CaRu2Zn2C (P4/mmm); r2SCAN meta-GGA; nearest neighbours (Ru–C): 2.04 Å; nearest neighbours (Zn–Zn): 2.44 Å; nearest neighbours (Ca–C): 2.76 Å
C26H24CoF2N8O10 (P-1); r2SCAN+rVV10; nearest neighbours (O–H): 0.97 Å; nearest neighbours (N–H): 1.02 Å; nearest neighbours (C–H): 1.08 Å; nearest neighbours (C–O): 1.22 Å; nearest neighbours (C–N): 1.32 Å; nearest neighbours (C–F): 1.35 Å
Sr-Zn compound SrZn (Pm-3m); r2SCAN meta-GGA; nearest neighbours (Sr–Zn): 3.36 Å
Ca-In-Al compound Ca6In5Al (Cmmm); r2SCAN meta-GGA; nearest neighbours (Ca–Al): 3.28 Å; nearest neighbours (Ca–In): 3.28 Å